Simulation summary

compound, symmetry, system, theory, remark, result
α-cristobalite SiO2(101) with 4.9 single silanols per nm², -, "reaction O-SiMe3* + Zr(NMe2)4 → O-Zr(NMe2)3* + SiMe3(NMe2) (inhibitor's displacement; following O-H* + SiMe3(NMe2) → O-SiMe3* + HNMe2; the grafted Si is bonded to one O of the surface), 1.63 nm² cell", r²SCAN+rVV10, -, ZPE correction to the adsorption energy of the unreacted adsorbed state 0.00 eV
clean Ag(111) single-crystal surface, -, "ordered monolayer of the carboxylic acid C12H24O2 (R-COOH → RCOO* + ½ H2, R = undecyl), 4.63 × 10¹⁴ molecules/cm², 1 per cell", r²SCAN+rVV10 on rev-vdW-DF2 geometries, this kind of calculation missed its lab check; such changes were mostly too negative, coating-induced work function change -0.44 eV
zinc-blende indium(III) phosphide, "F-43m, #216", "Na atom occupying an In lattice site (NaIn), charge -2, atom: P with 3 In at 2.50 Å and 1 Na at 2.62 Å, 2.6 Å from the defect", r²SCAN ΔSCF, "such values missed their lab check, which had only other elements; one k-point can split like atoms by about 0.3 eV", "P 2p BE shift vs. pristine crystal -1.17 eV; initial-state component of the phosphorus 2p XPS chemical shift, referenced to the defect-free host -1.26 eV; screening contribution to the P 2p binding-energy shift with respect to the pristine crystal 0.09 eV"
polar orthorhombic (Pca21) HfO2 with Ba on 6.25% of the cation sites and compensating vacancies on 3.12% of the O sites, -, "(111) film at -2% biaxial strain, one quasi-random Hf30Ba2O62 cell, lowest unconstrained path found for polarization reversal in 32 formula units", r²SCAN+rVV10, not checked against measurements; the path passes a structure below both polar states, ferroelectric switching energy barrier 17.0 meV per formula unit
transition state of the gas-phase silylation Ni(tmeda)Cl2 + SiH2Cl2 → Ni(SiHCl2)(tmeda)Cl + HCl, -, triplet path; tmeda: tetramethylethylenediamine, ωB97X-V, -, imaginary frequency magnitude 170 cm^-1; internuclear distance R(Ni–H) of the additional bond between the two reactant fragments 1.93 Å; Mayer bond order of the additional Ni–H bond between the two reactants 0.14; sum of Hirshfeld atomic charges Σq over the fragment from reactant 1 0.19 e; net spin population on the first reactant fragment 1.87
ordered ZnSe0.25S0.75, "P-43m, #215", "Au atom occupying a Zn lattice site (AuZn), ordered alloy", HSE06, "spin-orbit coupling matters here, and is left out; less sure for a partly filled d or f shell; the host's gap may be too narrow", charge-state transition level (1+/0) referenced to the VBM 0.26 eV; charge-state transition level (1+/0) under the CBM 2.78 eV; charge-state transition level (0/1-) referenced to the VBM 1.00 eV; charge-state transition level (0/1-) under the CBM 2.03 eV
zirconium dioxide, "P42/nmc, #137", "tetragonal polymorph, stretched along [110] under uniaxial stress", r²SCAN, -, stiffness of the softest long-wavelength acoustic mode at a tensile strain of 2.5% 11.9 GPa
O on N's site with added H near the interface of Si3N4 on the polar faces of GaN, -, "6.0 Å deep in GaN, interface 2, N-face (000-1) GaN/Si3N4", HSE06, one site in one model; not checked against measurements, "H binding energy at fixed charge state q = +1 (free-atom reference, positive = bound) -0.61 eV; binding energy of H in the p-type limit (EF at the GaN VBM, free-atom reference, positive if bound) 3.39 eV; H binding energy relative to the gas-phase atom (positive when bound, EF midway between the VBM and CBM of GaN) 1.78 eV; binding energy with respect to free atomic hydrogen for a Fermi level at the GaN conduction-band edge (positive means favourable) 1.33 eV"
F-terminated m-ZrO2(-111) (18.0 F nm⁻²), -, "reaction Zr(dmae)* + F* + Hdmae(g) → Zr(dmae)2* + HF(g) (dmae = 2-dimethylaminoethoxide) at a top Zr atom (originally bonded to 6 F; already out on the surface, 6.4 Å from its lattice site), after surface restructuring, in a cell of 1.33 nm²", HSE06-D3(BJ)//r²SCAN+rVV10, "not checked against measurements; includes a rearrangement of the surface; the surface has many rebuilt forms, and lower ones may exist; the surface is metastable, as it has a lower form", reaction energy for uptake of the ligand -0.78 eV
adsorbed Fe monomer at a type-B step (triangular microfacet) on Ru(0001), -, -, transition-state theory on PBEsol, the same calculation in r2SCAN+rVV10 missed its lab check on barriers, step-edge diffusion hop rate per path along the lower side of the step at 25 °C 3000 s⁻¹; step-edge diffusion hop rate per path along the lower side of the step at 100 °C 190000 s⁻¹; step-edge diffusion hop rate per path along the lower side of the step at 250 °C 2.1e+07 s⁻¹; step-edge diffusion hop rate per path along the lower side of the step at 400 °C 2.8e+08 s⁻¹
anatase TiO2(001) surface hydroxylated with 4.7 singly coordinated (terminal) OH per nm², -, "reaction O-Ti(NEtMe)3* + H2O → O-Ti(NEtMe)2(OH)* + HNEtMe (co-reactant's ligand exchange; following O-H* + Ti(NEtMe)4 → O-Ti(NEtMe)3* + HNEtMe; the grafted Ti is bonded to one O of the surface), surface cell area 1.28 nm²", r²SCAN+rVV10, the saddle covers only a later part of the step; the starting surface has a lower form, transition-state Bader charge of the reacting Ti atom 2.15 e; transition-state Bader charge of the reacting N atom -1.09 e
iodine adatom on Si-terminated Mo3Si(110) bearing 11.8 preadsorbed Si atoms per square nanometre, -, 1.35 nm² surface supercell, r²SCAN+rVV10//rev-vdW-DF2, the same calculation in rev-vdW-DF2 missed its lab check on clean surfaces; the surface itself rearranges, adsorption energy (negative values indicate binding) -2.60 eV; ΔΔE_ads vs. clean surface (positive = weaker binding) -0.04 eV
corundum (aluminum oxide), -, "Ge-Hf pair (GeAl–HfAl), charge -1, spin 1/2, about C3 symmetry, nucleus: Al with 6 O at 1.85 to 1.98 Å, 4.73 Å from the atom with the most spin, mean of 3 alike", HSE06, -, ²⁷Al quadrupolar coupling constant 2.31 MHz; η 0.33; net unpaired spin inside the atomic Voronoi polyhedron 0.001 electrons; s-projected spin magnetization within the atom's PAW sphere 0.001 electrons
reaction Hacac* → acac* + H* on Ni/Si-terminated NiSi(010) (axes b < a < c), -, "Hacac: acetylacetone (enol), acac: acetylacetonate", rev-vdW-DF2, this method missed its lab check, activation energy (Ea) relative to the adsorbed reactant state 0.32 eV; ETS relative to the gas-phase reactant -1.94 eV
single molybdenum adatom on Cu(100) whose surface layer is a quarter Cr, -, -, transition-state theory on RPBE with PBEsol's prefactor, "not checked against measurements; the program warned about an electronic state; functionals disagree on its spin; the added element's arrangement is assumed; the prefactor is assumed, and may be tenfold off", single-path rate of place exchange between adatom and surface atom at 25 °C 3600 s⁻¹; single-path rate of place exchange between adatom and surface atom at 100 °C 280000 s⁻¹; single-path rate of place exchange between adatom and surface atom at 250 °C 4.1e+07 s⁻¹; single-path rate of place exchange between adatom and surface atom at 400 °C 6.4e+08 s⁻¹
bond scission in Si3H8* giving SiH3SiH2SiH2* + H* on Si-terminated tetragonal WSi2(112) after adsorption of an additional 9.6 Si atoms nm⁻², -, 1.24 nm² surface supercell, rev-vdW-DF2, not checked against measurements; the surface itself rearranges, reaction energy with each species adsorbed separately -0.87 eV
C2H4(ads) on bare monoclinic-phase HfO2(001), -, associative (non-dissociative) adsorption at 0.95 nm⁻², r²SCAN+rVV10, "the surface is metastable, as it has a lower form; a bond of the surface opens", "net QTAIM charge of the adsorbate -0.03 e; adsorption-induced change in vacuum level, ΔE_vac -0.14 eV"
INT2 structure on the aqueous-phase pathway for Si–O scission of Si(OH)3-OSi(OSiH3)3 (a molecular model of SiO2) by the HF2⁻ anion, -, "3 further explicit waters, etchant at 1 mol/L, associative path; at this point: adduct", B3LYP-D4/C-PCM, -, r(Si–O_leaving) 2.016 Å; interatomic distance between Si and F in the new bond 1.680 Å; entering group–reaction centre–leaving group bond angle 177 degrees
polar orthorhombic (Pca21) Hf0.5Zr0.5O2 with uncompensated vacancies on 1.56% of the O sites, -, "(111) film at +2% biaxial strain, one quasi-random Hf16Zr16O63 cell, uniform polarization reversal with the polar and spacer layers swapping roles", r²SCAN, not checked against measurements, "energy of the switched state relative to the initial state, with the dopant sites unchanged 4.1 meV per formula unit; c-axis spontaneous polarization, half the polarization change on switching 46.4 μC/cm²"
bare MgO(100) surface, -, "ordered monolayer of the thiol C4H10S (R-SH → RS* + H*, R = butyl, H* on a surface anion), 4.55 × 10¹⁴ molecules/cm², 2 per cell", r²SCAN+rVV10 on rev-vdW-DF2 geometries, "this kind of calculation missed its lab check; such changes were mostly too negative; protons moved, so the layer isn't quite the equation's product", "work function shift relative to the uncoated surface, from the vacuum potential step in the absence of band bending 0.68 eV"
an N vacancy with added H near the interface of HfO2 on GaN(0001), -, "1.5 Å into the GaN from interface 1, the Ga face, (0001), of GaN against HfO2", r²SCAN, one site in one model; shallow levels aren't counted; the passivant doesn't stay bonded at the defect; includes a wider rearrangement of the stack; its depth differs with its charge, equilibrium charge state with EF = E_VBM of GaN 4 e; stable defect charge state at EF = EC of GaN 0.00 e
HfO2/SiO2 on s-Si0.75Ge0.25(001) (pseudomorphic to Si), -, "Si atom (bonded to 1 O at 1.68 Å, 1 N at 1.70 Å, 1 Si at 2.31 Å and 1 Ge at 2.33 Å; bonded to the added N; 0.7 Å into the Si0.75Ge0.25 from the Si0.75Ge0.25/SiO2 interface at the channel's upper face) at a Si dangling bond (backed by one Ge, one O and one Si) with added NH2 (charge 0; 0.3 Å into the amorphous SiO2 from the Si0.75Ge0.25/SiO2 interface at the channel's upper face) in a stack", PBEsol ΔSCF on HSE06 geometries, atoms' shifts narrowly missed their lab check; one small model of the interface; the alloy is an ordered stand-in; the frozen core made Si's shifts 12% too large in test molecules, shift in the silicon 2p core-electron binding energy from its mean inside the pristine Si0.75Ge0.25 0.98 eV; ΔE_init(Si 2p) relative to the mean binding energy inside defect-free Si0.75Ge0.25 0.34 eV; total Si 2p BE shift minus its initial-state part (ref. mean line inside defect-free Si0.75Ge0.25) 0.64 eV
bare β-Ga2O3(010), -, "top Ga atom (originally bonded to 3 O) carrying 1 acac (the surface has 1 H on its O atoms), 1.37 nm² cell", r²SCAN+rVV10, "the surface is metastable, as it has a lower form", "Δz(Ga), outward positive 0.27 Å; number of remaining Ga–surface bonds 2"
a 2-atom Zn cluster on β-Si3N4(10-10) with 4.5 NH2 and 4.5 NH per nm², -, "lowest form found, unreacted with the surface", PBEsol, the same calculation in r2SCAN+rVV10 missed its lab check, "binding energy per atom relative to isolated adatoms (positive = bound) 0.09 eV; adatom detachment energy (one atom, final state an isolated adatom) 0.18 eV; excess energy per atom relative to the bulk metal 1.38 eV; mean adsorption energy per atom relative to free atoms (positive = exothermic) 0.20 eV"